Calculated properties

PbGeSi14C4 [P1] by PET-MAD-S 1.6 (machine-learned potential) -> volume 16.7 Å³/atom
CdZnS2(110) [Pmc21], 10.2-Å-thick slab by DFT-r2SCAN -> surface energy 0.43 J/m2
TaRhCoZn [F-43m] by TM (remark: doubtful: it includes the strain energy of another functional's geometry) -> formation energy -0.37 eV/atom
Ti2Rh9Cu [P4/mmm], neutral V_Ti defect, 48 atoms/cell by DFT-PBEsol -> density of states within about 0.4 eV of the Fermi level 1.023 states/eV per atom
Ti3VCN3(11-20) [R3m], 7.4-Å-thick slab by DFT-r2SCAN -> density of states within about 0.2 eV of the Fermi level 0.491 states/eV per atom
V6SnGe [Pm-3], Sb substituting for Sn, 1 in 4 by rVV10 -> density of states within about 0.4 eV of the Fermi level 1.303 states/eV per atom
Ca2Pd6Ge3 [P-62m] by PET-OMAD-S (machine-learned potential) -> lowest optical phonon at the zone centre (negative if imaginary) 84.14 cm⁻¹
V2Se3(010) [P-1], 13.2-Å-thick slab by DFT-PBEsol (remark: not the ground state) -> density of states within about 0.2 eV of the Fermi level 0.600 states/eV per atom, spin polarisation near the Fermi level 27.21 %, largest spin moment on one atom 1.628 μB